We ran MACE-MPA-0 (machine-learned potential) on cubic MnRhCoSi (F-43m, No. 216) ((001) plane strained biaxially by -3%, remaining dimensions unchanged) and found that its strain energy E_s is 32.66 meV per atom and its mean biaxial stress (tension positive) is -15.06 GPa.
When Ti3Al7 (C2/m) (-1.2% biaxial strain in the (001) plane) is calculated with OFR2, the DOS near E_F (about ±0.2 eV) is 0.465 states/eV per atom.
When monoclinic Tl5HF4 (C2/m, No. 12) (lattice parameters set to Cs5HF4 values) is calculated with PBEsol, the hole conductivity effective mass (directional harmonic mean) is 0.822 m0.
When cubic Tl2NaSmCl6 (Fm-3m, No. 225) is calculated with PET-OMat-S (machine-learned potential), the average volume per atom is 31.7 Å³ per atom.
We ran mBJ on ilmenite-type ZnTiO3 (+3% isotropic strain within the (0001) plane) and found that its hole conductivity effective mass (directional harmonic mean) is 2.132 m0.
We ran PET-OMat-S (machine-learned potential) on half-Heusler TiPtGe (F-43m) (+1.2% biaxial strain in the (110) plane) and found that its average volume per atom is 18.1 Å³ per atom.
When Ta2Ni3 (P4/nmm) is calculated with EAM (force field) (remark: doubtful: it relaxed to a cell whose proportions differ from the given one's by over 8%), the lowest zone-center optical phonon frequency (negative if imaginary) is 45.97 cm-1.
When BaSrO2 (P4/mmm) is calculated with PBEsol, the ΔE_f is -2.66 eV atom⁻¹.